At the r2SCAN level, the (112̄0) face of Al₂Ni₃Si₃ (R3m) (spin polarisation off) shows a surface energy of 1.47 J m⁻².

At the r2SCAN+rVV10 level, the (313̄) face of Al₃YN₄ (Cm) shows a surface energy of 1.51 J m⁻².

At the r2SCAN+rVV10 level, the (011) face of PtGe₅As₂ (P1̄) shows a surface energy of 1.04 J m⁻².

According to PBEsol, the (001) face of SnAlTaTi₅O (Pmn2₁) has a surface energy of 1.94 J m⁻².

According to r2SCAN+rVV10, the (10-10) surface of KBa4Sr3Bi3Te3 (R3) (remark: may be polar) has a surface energy of 0.62 J m⁻².

At the r2SCAN level, the (0001) surface of Ti2CO (R-3m) shows a surface energy of 1.73 J m⁻².

At the r2SCAN+rVV10 level, the (10-11) surface of KNbTe2 (P31m) (remark: may be polar) shows a surface energy of 0.48 J m⁻².

According to r2SCAN+rVV10, the (011̄1) face of TeS (P3₂21) has a surface energy of 0.22 J m⁻².

According to r2SCAN, the (001) face of ordered ScAs₀.₅P₀.₅ (P4/nmm) has a surface energy of 0.68 J m⁻².

At the PBEsol level, the (111) face of Cu₂RhTh₂ (Cmcm) shows a surface energy of 1.37 J m⁻².

According to r2SCAN, the (113) face of Pt₆Ir₂MoNb₂Ta (Pmm2) has a surface energy of 2.49 J m⁻².

At the r2SCAN+rVV10 level, the (10-18) surface of Sr4Cd2As2Se3 (P63/mmc) shows a surface energy of 0.77 J m⁻².

According to PBEsol, the (101̄) face of BePt₄Ge₂Si (P2₁) has a surface energy of 1.23 J m⁻².

According to r2SCAN, the (100) face of V₇HfGd₇SiO₃₂ (Fmm2) (remark: perhaps lowered by a distortion) has a surface energy of 1.62 J m⁻².

At the r2SCAN level, the (133̄) face of SnZn₈Mg₃Te₁₂ (P1) shows a surface energy of 0.26 J m⁻².

According to r2SCAN, the (011̄2) face of AlIr₃Ti₂ (P3̄m1) has a surface energy of 1.52 J m⁻².